ωB97M-V//r²SCAN+rVV10 predicts that the reaction Hf(acac)3* + Hacac(g) → Hf(acac)4* + H* (on O) at a top Hf atom (originally bonded to 6 O) on bare monoclinic HfO2(-111) (1.31 nm² cell) (remark: not checked against measurements; a state may be metastable; crowded by its periodic images) has a ligand-uptake reaction energy of -1.44 eV.
r²SCAN+rVV10 predicts that the reaction Ni(HCOO)* + HCOOH(g) → Ni(HCOO)2* + 0.5 H2(g) at the added Ni atom (originally bonded to 3 Ni) on (111) surface of nickel with one adatom (1.30 nm² supercell) (remark: not checked against measurements; a state may be metastable) has a ligand-uptake reaction energy of -1.35 eV.
r²SCAN+rVV10 gives the reaction Zr(OCH3)* + F* + Si(CH3)3(OCH3)(g) → Zr(OCH3)2* + SiF(CH3)3(g) at the added Zr atom (originally bonded to 6 F) on β-ZrF4(100) + 1 ZrF4 unit (1.54 nm² supercell) (remark: not checked against measurements; a state may be metastable) a ligand-uptake reaction energy of -0.42 eV.
ωB97M-V//r²SCAN+rVV10 gives the reaction Zr* + F* + SiI4(g) → ZrI* + SiFI3(g) at the added Zr atom (originally bonded to 6 F) on β-ZrF4(100) + 1 ZrF4 unit (1.54 nm² supercell) (remark: not checked against measurements) a ligand-uptake reaction energy of -0.17 eV.
ωB97M-V//r²SCAN+rVV10 predicts that the reaction Pb(Me2amd)* + F* + H(Me2amd)(g) → Pb(Me2amd)2* + HF(g) (Me2amd = N,N'-dimethylacetamidinate) at a top Pb atom (originally bonded to 7 F) on β-PbF2(111) (1.35 nm² cell) (remark: not checked against measurements; may include a rearrangement of the surface) has a ligand-uptake reaction energy of 0.72 eV.
ωB97M-V//r²SCAN+rVV10 gives the reaction La(NH2)* + F* + NH3(g) → La(NH2)2* + HF(g) at a top La atom (originally bonded to 9 F) on LaF3 (0001) surface (1.33 nm² supercell) (remark: not checked against measurements; a state may be metastable) a ligand-uptake reaction energy of 1.66 eV.
r²SCAN+rVV10 predicts that the reaction Hf(C2H5)* + F* + Zn(C2H5)2(g) → Hf(C2H5)2* + ZnF(C2H5)(g) at a top Hf atom (originally bonded to 6 F) on HfOF2 in the amorphous phase (1.39 nm² supercell) (remark: not checked against measurements; a state may be metastable; one site of one small amorphous model) has a ligand-uptake reaction energy of 0.88 eV.
HSE06-D3(BJ)//r²SCAN+rVV10 gives the reaction Al* + F* + Ga(NMe2)3(g) → Al(NMe2)* + GaF(NMe2)2(g) at a top Al atom (originally bonded to 3 F and 3 O) on F-terminated α-Al2O3(0001) (10.2 F/nm²) (with surface reconstruction, 1.37 nm² surface cell) (remark: not checked against measurements; the surface has many rebuilt forms, and lower ones may exist) a ligand-uptake reaction energy of -0.85 eV.